We ran optB88-vdW//rev-vdW-DF2 on AlH3(N(CH3)3) adsorbed on Al-terminated Al3Ti(110) precovered with 10.0 Cl per nm² (in-plane cell area 1.4 nm²) (remark: the same calculation in rev-vdW-DF2 missed its lab check on clean surfaces; the surface itself rearranges; an adsorbed state may be short-lived; it may split as it lands; the layer has a lower arrangement that the search missed; may include a further rebuilding of the surface) and found that its adsorption energy (negative values indicate binding) is -1.52 eV and its change in adsorption energy relative to the clean surface (positive = weaker binding) is -0.14 eV.

We ran HSE06 ΔSCF on a Hf atom (bonded to 5 O at 1.99 to 2.46 Å and 2 F at 2.16 to 2.26 Å; bonded to the added F; 0.7 Å into the orthorhombic Hf0.5Zr0.5O2 from the interface) at an O vacancy with added 2 F (charge 0; 0.7 Å into the orthorhombic Hf0.5Zr0.5O2 from the interface) in a stack of orthorhombic Hf0.5Zr0.5O2(100) on amorphous SiO2 (remark: atoms' shifts narrowly missed their lab check; one small model of the interface; the alloy is an ordered stand-in; the frozen core made Hf's shifts 21% too large in test molecules) and found that its ΔE_B(Hf 4f) relative to the mean defect-free o-Hf0.5Zr0.5O2 line is 1.00 eV.

We ran r²SCAN+rVV10 on SnO (P4/nmm) (litharge structure, in tension along [001], other stresses relaxed) and found that its ΔV/V_0 at 10% tensile strain is 8.8 %, its ΔV/V_0 at 10.6% tensile strain is 9.4 %, its ΔV/V_0 at 11.2% tensile strain is 10.0 %, its ΔV/V_0 at 11.9% tensile strain is 10.5 %, its ΔV/V_0 at 12.5% tensile strain is 11.1 % and its ΔV/V_0 at 13.1% tensile strain is 11.6 %.

When SiH3N(C(CH3)(NCH(CH3)2))(CH(CH3)2)* → iPr-amd* + SiH3* on the Si-terminated NiSi2(111) surface (iPr-amd: N,N'-diisopropylacetamidinate) is calculated with harmonic transition-state theory on optB88-vdW//rev-vdW-DF2 (remark: the same calculation in rev-vdW-DF2 missed its lab check on barriers; a lower, chelated state may have been missed), the log10 k_fwd (s⁻¹) at 200 °C is 6.7, the log10 k_fwd (s⁻¹) at 300 °C is 7.4 and the log10 k_fwd (s⁻¹) at 400 °C is 7.9.

We ran HSE06-D3(BJ) on r²SCAN+rVV10 geometries on a bilayer of WSSe (Se-W-S from the bottom) on WSSe (S-W-Se from the bottom) midway between AbA BcB and AbA CaC stacking (-2% equibiaxial strain, bottom-up stacking notation, uppercase anions) (remark: not checked against measurements; sensitive to the layer spacing, which this method didn't relax) and found that its energy difference ΔE with respect to the AbA BcB stacking order is 25.36 meV per unit cell.

When Lu on Hf's site next to Y on Hf's site in monoclinic HfO2 (P21/c) (charge -1, spin 1/2, about C1 symmetry, nucleus: Hf with 7 O at 2.05 to 2.21 Å, 2.1 Å from the atom with the most spin) is calculated with r²SCAN on HSE06 geometries (remark: this charge is never the stable one; the isotropic part lacks core polarization), the isotropic hyperfine coupling constant of ¹⁷⁷Hf is -20.5 MHz and the axial part (A∥ − A_iso)/2 of the ¹⁷⁷Hf hyperfine tensor is -0.70 MHz.

When TaC (Fm-3m) (tensile loading in the [110] direction, uniaxial stress state) is calculated with PBEsol (remark: the same calculation in r2SCAN missed its lab check; in r2SCAN an instability sets in before the peak), the ideal tensile strength (first maximum of the true stress) is 65.7 GPa.

When Ge on C's site next to interstitial C in C (Fd-3m) (charge +1, spin 1/2, about C1 symmetry, nucleus: Ge with 4 C at 1.78 to 1.82 Å, part of the defect, 2.38 Å from the atom with the most spin) is calculated with r²SCAN on HSE06 geometries, the C_Q(⁷³Ge) is -27.7 MHz and the net spin within the atom's Voronoi cell is 0.006 electrons.

We ran LAK with a full core hole on r²SCAN geometries on an O atom (neighbours Zn at 1.92 Å (which has 3 O), Zn at 1.93 Å (4 O), Zn at 1.97 Å (4 O), Zn at 2.13 Å (5 O); 3.31 Å from the defect) at an O vacancy (charge +2; the missing O was bonded to 1 In and 3 Zn; nearest metals Zn at 2.3 Å, In at 2.4 Å, Zn at 2.8 Å, Zn at 2.9 Å and Zn at 3.0 Å) in indium zinc oxide (amorphous, 1 In per 2 Zn) (1 eV smearing, energy calibration from the experimental ZnO peak position) (remark: such values missed their lab check; a learned potential made the glass) and found that its oxygen K-edge XAS onset (0.25 Mb cross-section threshold) is 531.68 eV, its O K-edge XAS centroid (528–548 eV) is 538.48 eV, its 1st peak energy in O K-XANES (of 3 peaks) is 535.4 eV, its hν at the 2nd of 3 O K-edge absorption maxima is 538.8 eV and its energy position of peak 3 of 3 in the O K-edge absorption spectrum is 544.6 eV.

We ran TASK on Zn-on-Si substitutional defect near the amorphous SiO2/amorphous InGaZnO4 heterointerface (d = 2.3 Å from interface 1 into a-SiO2, local coordination 4 × O) (remark: one site in one model; includes a wider rearrangement of the stack; involves a charge at which the stack's own anions bond to each other; not converged with the cell's size; the same calculation in HSE06 missed its lab check) and found that its effective correlation energy U for defect charge q = +1 is 0.37 eV, its effective correlation energy U for defect charge q = 0 is 0.70 eV and its effective correlation energy U for defect charge q = -1 is 0.40 eV.

We ran HSE06-D3(BJ)//r²SCAN+rVV10 with a ωB97M-V cluster correction on the etch step (*Ge)2(*GeBr)GeBr + Cl(g) → (*Ge)2GeBrCl + *GeBr• (Cl• breaking the Ge-Ge dimer bond) on Ge(100)-(2×1), with one Br on each dimer atom (1.28 nm² cell) (remark: not checked against measurements; without the halogen atom's spin-orbit coupling) and found that its E_ads before reaction (negative = bound) is -0.25 eV and its reaction energy relative to the separated reactants is -1.34 eV.

We ran PBEsol with a finer k-mesh on r²SCAN+rVV10 geometries on a zero-bias junction of w-Zn0.67Mg0.33O(0001) with Al-terminated NiAl(001) on both sides (8 cation planes thick, ordered alloy with zigzag chains of the rarer cation, CsCl-type NiAl strained to fit the film, single domain) (remark: the same calculation in HSE06 missed its lab check; an interface reacted; sensitive to the k-mesh; carriers spilled into the film in r2SCAN+rVV10, so barriers and fields reflect a pinned band edge, not the interface) and found that its electron SBH at the interface on the tail side of the polarization vector is -0.71 eV, its E_C − E_F at the interface that the polarisation points towards is -0.35 eV, its p-type Schottky barrier with polarisation pointing away from the interface is 2.32 eV and its φ_Bp at the interface where P points from the film into the electrode is 1.96 eV.

We ran r²SCAN on r²SCAN+rVV10 geometries on an N atom (bonded to 2 C and Ta; N-C 1.45 to 1.46 Å, N-Ta 2.05 Å) of intact adsorbed Ta(NMe2)5 on clean (010)-oriented NiSi surface (Pnma convention, b shorter than a and c) (adsorption density 0.44 nm⁻²) (remark: the thin slab distorts; the surface is metastable, as it has a lower form; at best metastable, as a reacted form is lower; a charge-transfer final state, so the main line may lie higher) and found that its Bader atomic charge q(N) in the core-hole final state, hole charge counted is -1.18 e and its change in adsorbate Bader electron population from the ground state to the core-hole state (overestimates electron transfer) is 0.71.

We ran HSE06 on an O vacancy with added H and Cl near the interface of nitrided SiO2 on the polar faces of 4H-SiC (interface 1, 4H-SiC(0001) (Si face) against nitrided a-SiO2, site 0.9 Å into the SiO2) (remark: one site in one model; shallow levels aren't counted) and found that its charge state of lowest formation energy for E_F from E_v to E_c of 4H-SiC is 0.00 e.

When a complex of a Mg-for-Al substitution and a Mg-for-Al substitution (MgAl–MgAl) in corundum (Al2O3) (defect charge -1, electron spin 1/2, point symmetry ~C1) is calculated with HSE06, the spin population summed over all Al atoms is -0.01 electrons, the spin population summed over all Mg atoms is 0.00 electrons and the spin population summed over all O atoms is 1.01 electrons.

We ran ωB97X-D3(BJ) on the metathesis reaction Pt(CH3)2(CO)2 + SiCl(CH3)3 → Pt(CH3)Cl(CO)2 + Si(CH3)4 in the gas phase and found that its length of the newly formed Pt–Cl bond in the first product is 2.30 angstrom, its Mayer bond index for the Pt-Cl bond formed in the first product is 0.77, its q_Hirshfeld(Pt) in product 1 is 0.30 e, its length of the newly formed Si–C bond in the second product is 1.88 angstrom, its Mayer's bond order for the new silicon-carbon bond in the second-listed product is 1.12 and its Hirshfeld (stockholder) charge on the second product's Si atom is 0.39 e.

When a Zn-for-Bi substitution (ZnBi) in rhombohedral Bi2Se3 is calculated with HSE06 (remark: this method missed its lab check), the most positive stable charge state is 0.00 e and the lowest stable defect charge state is -1 e.

We ran optB88-vdW//rev-vdW-DF2 on the CCHCHCO adsorbate on Ir(100) (remark: the same calculation in rev-vdW-DF2 missed its lab check) and found that its formation energy (gas-phase references: CH4, H2O, H2) is 3.82 eV.

When the reaction Si-O + H2S → Si-SH + H-O of one molecule with one Si-O bond in organosilicate glass (SiCOH) with one methyl group to three Si (modelled as Si30C10O55H30) (at one 1.62 Å bond picked as typical, with the attacked Si bonded to 4 O, and the leaving O to 2 Si at an angle of 136° to the bond) is calculated with PBE0-D3(BJ) on r²SCAN+rVV10 geometries (remark: barely checked against measurements; the glass is a bond-switching model; probably about 0.2 eV too low, to judge by coupled cluster on molecules; the highest of 2 saddles), the energy of the activated complex relative to the free gas and the bare glass is 1.82 eV and the transition-state energy above the molecule's lowest state beside the bond is 2.28 eV.

When (CH3)2NNH2 adsorbed on Mo(110) precovered with 2.7 CH2CHCH2 per nm² (1.12 nm² cell) is calculated with rev-vdW-DF2, the net QTAIM charge on the adsorbate is -0.01 e, the work function change upon adsorption, ΔΦ is -0.66 eV and the ω_max of the adsorbate (harmonic) is 3293 1/cm.

When a single Sb adatom at an A step (with a square microfacet) of Ru(0001) is calculated with r²SCAN+rVV10 (remark: this method missed its lab check on barriers; the slab's magnetism may be an artefact), the E_a for hopping on the upper terrace is 0.207 eV, the E_a for hopping along the step foot is 0.615 eV, the barrier for adatom descent by rolling over the step edge, from the upper-edge site is 0.456 eV and the ES barrier for descent by hopping, E_saddle(step) − E_saddle(terrace) is 0.378 eV.

When O interstitial in amorphous In-Ga-Zn-O (In:Ga:Zn = 2:1:2) (site hosting a peroxide anion at net defect charge 0, cation–O distances 1.95 Å (Zn) and 2.14 Å (In) for one atom, 2.17 and 2.34 Å (both In) for the other) is calculated with DD-PBE0 (remark: a learned potential made the glass; not checked against measurements, and a related check on crystals missed; a single hole may be bound too weakly; one site in one model), the (-/0) defect level below the bottom of the conduction band is 0.60 eV.

When a Si dangling bond (backed by two O and one Si) with added S near the interface of SiO2 on Si(001) (model 2) (at a depth of 0.9 Å in amorphous SiO2 from interface 1) is calculated with r2SCAN (remark: one site in one model; a lower structure may be missing; the passivant also bonds to other atoms; includes a wider rearrangement of the stack; its rebonding leaves an atom further out short of a bond; the same calculation in HSE06 missed its lab check), the defect level (0/-1) above E_V of silicon is 0.15 eV.

We ran r²SCAN with HSE06 band edges on a Fe-for-Li substitution (FeLi) in trigonal NbLiO3 (dopant-favourable growth limit, (Δμ_Fe, Δμ_Li) = (0, -2.33) eV with respect to the elements) (remark: not checked against measurements) and found that its formation energy in the -1 charge state with the Fermi level at the valence band maximum is 5.29 eV and its formation energy for E_F in the middle of the band gap is -1.77 eV.

We ran r2SCAN on a Co-for-Si substitution (CoSi) in 4H-SiC (4H polytype, charge +1, on the Si site with 4 C at 1.89 to 1.90 Å, atom: Co with 4 C at 1.88 to 1.90 Å, part of the defect) and found that its QTAIM atomic charge of Co in the ground state is 0.74 e.

When the reaction C2H5* + H* → C2H6(g) (recombinative desorption) at two top atoms that face each other across a trough (Al-C2H5 and As-H) on otherwise clean AlAs(110) (1.36 nm² cell) is calculated with rev-vdW-DF2//r²SCAN+rVV10 (remark: r2SCAN+rVV10 missed its lab check on barriers), the reaction barrier is 0.92 eV and the energy barrier of the reverse surface reaction, from adsorbed products is 1.61 eV.

When the band of the antisymmetric Si-N stretch of NH bonded to two Si (mixed with the bend of CH bonded to two C and Ru; one mode per cell) at the reacting site after the step Ru(chd)(CO)3 → Ru(chd)(CO)2* + CO (chd = 1,3-cyclohexadiene) on β-Si3N4(0001) surface terminated with 6.0 NH2 and 6.0 NH per nm² (in-plane cell area of 1.5 nm²) is calculated with PBEsol (remark: the product may have lower forms), the mean bond distance of the stretching bonds is 1.716 angstrom.

When the reactant complex for gas-phase abstraction from W(CH3)6 by atomic chlorine to give W(CH2)(CH3)5 and HCl (total electron spin 1/2) is calculated with ωB97M-V//ωB97X-D3(BJ) (remark: not checked against measurements), the relative enthalpy ΔH at 298 K (isolated reactants taken as zero) is -31.0 kJ mol⁻¹.

When the band of the Si-O stretch of OH bonded to Ru and Si (mixed with the bend of CH bonded to two C and Ru; one mode per cell) at the reacting site before the step O-Ru(C5H5)* + H2O + H2O → O-Ru(OH)* + CpH + H2O (earlier: RuCp2 binds at O-H and loses Cp as CpH) on (101)-oriented alpha-cristobalite SiO2 with 4.9 Q3 Si-OH surface sites per nm² (in-plane cell area of 1.6 nm²) is calculated with r²SCAN+rVV10 (remark: such values missed their lab check in r2SCAN+rVV10), the wave number (harmonic) is 863 1/cm.

When a Ge dangling bond backed by two Si and one Ge near the interface of SiO2 on relaxed Si0.25Ge0.75(001) (0.9 Å into the Si0.25Ge0.75 from interface 1, total charge 0, reaction: Ge-H + H2O → Ge-OH + H2) is calculated with HSE06 (remark: one path at one site in one model; the reactants have a lower arrangement; not checked against measurements), the E_IS − [E(neutral passivated site) + E(H2O, gas)] is 0.01 eV.

We ran G0W0@ωB97X-D3(BJ)//ωB97X-D3(BJ) on gaseous CrI3 (name: chromium triiodide) (remark: not checked against measurements) and found that its binding energy of occupied level 13 counted down from the HOMO, degenerate levels counted once is 21.0 eV and its binding energy of occupied level 14 counted down from the HOMO, degenerate levels counted once is 21.3 eV.

We ran HSE06 on r²SCAN geometries on a Zn atom (bonded to 5 O; 3.44 Å from the defect) at an O vacancy (charge +2; the missing O was bonded to 1 In and 2 Ga; nearest metals Ga at 2.0 Å, In at 2.6 Å, Zn at 2.8 Å, Ga at 2.8 Å and Ga at 3.2 Å) in low-density amorphous structure of InGaZnO4 at 5.24 grams per cubic centimetre (remark: such values missed their lab check; a learned potential made the glass; includes a lasting rearrangement of the glass) and found that its nuclear quadrupole coupling constant C_Q of ⁶⁷Zn is -14.2 MHz.